First-principles data

crystal & space group & system & functional & remark & result \\
\hline
antiperovskite Sc3InN & Pm-3m & -3.6% uniaxial strain along [110] & PBEsol & - & N(E) within ~0.2 eV of E$_{F}$ 0.448 states/eV per atom; strain energy 15.89 meV atom⁻¹; σ (uniaxial, tension positive) -8.475 GPa \\
Pb2Zn2SeSTe2 & Pm & on the lattice of Pb2Sn2SeSTe2 & PBEsol & doubtful: a control may not isolate what it is meant to, or may not be quite as described & lowest zone-centre optic mode frequency (negative when imaginary) 19.70 1/cm \\
Al5P2As3 & I-4m2 & at 1.5 GPa & r2SCAN+D4 & - & theoretical direct band gap 1.854 eV \\
Li3In & Fm-3m & at 3 GPa & HSEsol & - & N(E) within ~0.2 eV of E$_{F}$ 0.319 states/eV per atom; average electron speed at the Fermi level 10.22 10⁵ m/s \\
AlIn$_{3}$P$_{3}$As & Pmm2 & on the lattice of Ga3AlP3As & r²SCAN & - & theoretical energy band gap 1.41 eV \\
NbSc$_{2}$B$_{6}$ & P6/mmm & - & LDA & without LO-TO splitting & highest Γ-point phonon frequency 854 1/cm \\
Hf6Mo3TlIn2 & Cmmm & - & LAK & - & theoretical energy band gap 0.00 eV \\
PtPd$_{2}$MnO$_{6}$ & Cmmm & - & TASK & - & magnetic moment 0.48 Bohr magnetons per atom \\
L12 Rh$_{3}$Ta & Pm$\bar{3}$m & -2.4% uniaxial strain along [110] & mTASK & - & N(E) within ~0.2 eV of E$_{F}$ 0.441 states/eV per atom; average electron speed at the Fermi level 6.130 10⁵ m/s \\
SnIn$_{3}$Rh$_{2}$ & Fmm2 & - & r²SCAN & - & ΔH$_{f}$ -0.40 eV atom⁻¹ \\
AlTiIrTa & F$\bar{4}$3m & - & HSE06 & not the ground state & theoretical energy band gap 0.00 eV \\
Ru$_{5}$WSi$_{4}$ & P4/mmm & - & PBEsol & - & mean atomic volume 12.7 A^3/atom \\